[DFT-PBEsol] Pd4W (space group No. 166), (10-11) facet, slab thickness = 9.5 Å: density of states within about 0.2 eV of the Fermi level = 1.263 states/eV per atom
[HSE12] Sn3Ni2, (0001) film, about 11 Å thick, with cobalt in place of the outermost nickel: density of states within about 0.2 eV of the Fermi level = 0.385 states/eV per atom, spin polarisation near the Fermi level = 0.16 %, largest spin moment on one atom = 1.934 μB
[rMS-RPBEl] RuCo2Cu (space group I-4m2), (100) surface, 3.5 Å film: density of states within about 0.2 eV of the Fermi level = 0.846 states/eV per atom, spin polarisation near the Fermi level = -33.85 %, largest spin moment on one atom = 2.055 μB
[vdW-DF2] Al3Ga2CuY3 (space group No. 189), (10-10) facet, slab thickness = 6.0 Å: density of states within about 0.2 eV of the Fermi level = 0.858 states/eV per atom
[LDA (VWN)] Ti4N3 (space group I4/mmm), (100) surface, 10.4 Å film: density of states within about 0.2 eV of the Fermi level = 0.610 states/eV per atom
[DFT (LDA)] NiCu2Al (space group I-4m2), (100) surface, 5.4 Å film (remark: doubtful): density of states within about 0.2 eV of the Fermi level = 0.484 states/eV per atom
[DFT-HSE06] Ba3Pd4Zn4 (space group I-43m), (001) surface, 7.9 Å film: density of states within about 0.2 eV of the Fermi level = 0.383 states/eV per atom
[DFT-r2SCAN] Ga2Mn2Ge (space group No. 164), (10-10) facet, slab thickness = 10.6 Å: density of states within about 0.2 eV of the Fermi level = 0.475 states/eV per atom, spin polarisation near the Fermi level = -23.44 %, largest spin moment on one atom = 3.935 μB
[DFT-r2SCAN] SrMgAu2Ge2 (space group P-3m1), (11-20) surface, 8.9 Å film (remark: doubtful): density of states within about 0.2 eV of the Fermi level = 0.470 states/eV per atom
[DFT-HSE06] BaZn (space group P63/mmc), (10-10) surface, 12.0 Å film: density of states within about 0.2 eV of the Fermi level = 0.674 states/eV per atom
[r²SCAN+rVV10] ZnPd4Sc5 (space group No. 123), (110) facet, slab thickness = 9.2 Å (remark: doubtful): density of states within about 0.2 eV of the Fermi level = 0.613 states/eV per atom
[vdW-DF-C09] CaMgAu2, (10-10) film, about 9 Å thick (on the ordered crystal's own axes), with Cu for the outermost Au: density of states within about 0.2 eV of the Fermi level = 0.413 states/eV per atom